Compound; Space group; System; Functional; Remark; E_site (2.4 Å from the fault midplane toward the cation face, neighbors: 4 B) [eV]; E_site (3.1 Å from the fault midplane toward the anion face, neighbors: 4 B) [eV]
boron arsenide; F4̄3m; Li interstitial at the (111) CTB, rotation twin, charge state +1, relative to its most stable bulk site on the lower-energy side of the polar boundary; HSE06 on r2SCAN geometries (VASP); "not checked against measurements; uncertain by about 0.005 eV from the potential step across the fault"; 0.019; -0.002